rhombohedral Sn₄Bi₂P in R3̄m, (101̄1) slab, 11.0-Å-thick slab by TM -> work function φ 4.04 eV
monoclinic TiSnSe₄ in C2/m, freestanding sheet, layer count 2 by r2SCAN+D3(BJ) -> work function φ 6.03 eV
trigonal Pt₇Ag₂ in P3̄1m, (0001) slab, 20.7-Å-thick slab by hybrid DFT (HSE06) -> work function φ 5.72 eV
tetragonal Sc₂Zr₂Ag in I4/mmm, (110) slab, 4.5-Å-thick slab by DFT-LDA -> work function φ 3.76 eV
Y4AuCu2Zn in R-3m, (10-10) surface, 5.7 Å film by DFT (r2SCAN) -> work function φ 3.25 eV
ZrSnSe₄, Sc_Zr defect in a sheet, sublattice concentration 1/4 by TASK -> work function φ 6.56 eV
Y4ScCu5 in P4/mmm, (110) surface, 7.2 Å film by HSE12 -> work function φ 3.16 eV
rhombohedral Ni₃Fe in R3̄m, (112̄0) slab, 6.2-Å-thick slab by DFT (PBEsol) -> work function φ 4.51 eV